First-principles data

Within PBEsol, one adsorbed Ir atom at an A-type step (square, {100}-like step face) on Ir(111) is found to have a total-energy difference, adatom at the base of the step minus adatom on the terrace of -1.745 eV.